TASK gives a freestanding sheet of thiodithiazyl dichloride [P2_1] (1 layer) (remark: doubtful) an IP of 6.4 eV.